- gas-phase reaction Pt(Me-amd)2 + H2O → Pt(OH)(Me-amd) + HMe-amd, Me-amd: N,N'-dimethylacetamidinato: ωB97M(2)//PBE0-D3(BJ) (remark: not checked against measurements) reaction enthalpy at 298 K 154.0 kJ/mol